First-principles data

compound & symmetry & case & functional & remark & result \\
\hline
NH$_{2}$* on Ir(211) & - & - & RPBE//rev-vdW-DF2 & the same calculation in rev-vdW-DF2 missed its lab check & formation energy relative to NH$_{3}$(g) and H$_{2}$(g) -0.83 eV \\
B2 RuAl & - & Al monovacancy & RPBE & not checked against measurements & elastic dipole P, with P$_{ij}$ = P δ$_{ij}$ (positive for expansion of the host) -7.2 eV \\
isolated slab with 8 metal-atom layers built from bulk P21/c HfO$_{2}$ in the (011) orientation & - & 1×2 surface cell, no adsorbates & r2SCAN+rVV10 & not checked against measurements & layer-averaged bond length for cation layer 1 (layer 1 outermost, both faces averaged) 2.062 Å; layer-averaged bond length for cation layer 2 (layer 1 outermost, both faces averaged) 2.120 Å; layer-averaged bond length for cation layer 3 (layer 1 outermost, both faces averaged) 2.123 Å; layer-averaged bond length for cation layer 4 (layer 1 outermost, both faces averaged) 2.127 Å \\
alpha-quartz SiO2 & P3221 & Mg on Si's site next to interstitial H, net spin 1 μB at charge 0 and 0 μB at charge -1 & r²SCAN & such values missed their lab check & PL FWHM (0 K, electron capture, initial charge 0) 0.56 eV \\
free-standing ZrO$_{2}$ slab (parent phase: tetragonal P42/nmc, orientation: (101), cation layers: 3) & - & Miller indices based on a 3.6 × 3.6 × 5.2 Å unit cell, relaxed in-plane lattice constants, areas taken before relaxation, unpassivated & HSE06 on r2SCAN+rVV10 geometries & not checked against measurements; the film left that phase as it relaxed, and what it became depends on the search & slab energy in excess of the bulk crystal divided by the total area of both surfaces 0.894 J m⁻²; energy above the bulk monoclinic (P21/c) polymorph 518.0 meV per cation; abs(E$_{vac}$(top face) − E$_{vac}$(bottom face)) 0.00 eV \\
clean amorphous InGaZnO$_{4}$ & - & surface Ga atom (bonded to 3 O, and to F of the adsorbate; 1.7 Å below the adsorbate-free surface's top heavy atom; one of 2 alike) beside reacted NF3 (split into NO (with O from the slab, on O), F (on In and Zn) and 2 × F (on Ga)), surface coverage 0.86 nm⁻² & PBEsol ΔSCF on r2SCAN+rVV10 geometries & its lab check passed, but had no case like this; one small patch, and a learned potential made the glass; its calibration, in a metal, may not carry over; other products may be lower & Ga 2p3/2 core-electron binding energy (CEBE) from the adsorbate-free substrate's vacuum level on a scale anchored to one measured line 1122.66 eV \\
Ba$_{3}$Sn$_{2}$O$_{7}$ in the Ruddlesden-Popper structure & - & no external stress & r2SCAN+rVV10 & not checked against measurements & energy relative to 2 perovskite BaSnO3 + 1 rock-salt BaO -454.3 meV per formula unit \\
the gas-phase ion-pair formation e⁻ + BMeEt → BMe⁺ + C2H5⁻ + e⁻ & - & - & ωB97M-V//ωB97X-D3(BJ) & not checked against measurements & E$_{th}$ (thermochemical, 0 K) 12.00 eV \\
RuCl(CO)$_{3}$* fragmentation step giving RuCl(CO)$_{2}$* + CO* on an Ru(0001) slab & - & - & harmonic transition-state theory on optB88-vdW//rev-vdW-DF2 & the same calculation in rev-vdW-DF2 missed its lab check on barriers; an earlier saddle may be higher & log10 k$_{fwd}$ (s⁻¹) at 200 °C 8.7; log10 k$_{fwd}$ (s⁻¹) at 300 °C 9.7; log10 k$_{fwd}$ (s⁻¹) at 400 °C 10.4; log10 of the reverse rate constant in s⁻¹ at 300 °C, per site at unit coverages 10.0 \\
Si(100)-(2×1), with one H on each dimer atom & - & etch step (*O)(*Si)(*SiH)SiF + HF(g) + H2O(g) → (*Si)(*SiH)SiF2···*OH + H2O(g) (HF adding across the Si-O back bond, with H2O as the proton's relay; O inserted in one of its back bonds), 1.18 nm² cell & transition-state theory on rev-vdW-DF2//r2SCAN+rVV10 & r2SCAN+rVV10 missed its lab check on barriers; the products lie above the transition state & log base 10 of the per-second reaction rate constant of the adsorbed species at 25 °C 1.5; log base 10 of the per-second reaction rate constant of the adsorbed species at 250 °C 5.6; log base 10 of the per-second reaction rate constant of the adsorbed species at 600 °C 7.7 \\
bare Mo(110) substrate & - & ordered monolayer of the thiol C11H24S (R-SH → RS* + ½ H2, R = undecyl), Γ = 4.77 molecules nm⁻², 1/cell & BEEF-vdW on rev-vdW-DF2 geometries & not checked against measurements & grafting energy per molecule from the vapour onto the ungrafted surface (favourable when negative) -2.82 eV; bare-surface work function Φ$_{0}$ 4.79 eV \\
H atom transfer from adsorbed CH$_{2}$CHC to the Si-terminated Mo$_{3}$Si(110) surface, leaving CHCHC* & - & - & rev-vdW-DF2 & - & breaking C-H bond distance at the TS 1.43 Å; absolute value of the transition-state imaginary frequency, frozen slab 835 cm-1; net Bader charge of the adsorbate at the transition state -1.95 e; zero-point vibrational energy correction to the forward reaction barrier -0.14 eV \\